{"compound": "amorphous InGaZnO4 cooled from the melt at 270 K/ps", "system": "O atom (bonded to 2 Ga and 1 Zn at 1.84 to 2.03 Å), pristine, quenched model 6", "method": "HSE06 on r2SCAN geometries", "remark": "such values missed their lab check; a learned potential made the glass", "quadrupole coupling C_Q of ¹⁷O [MHz]": 5.50}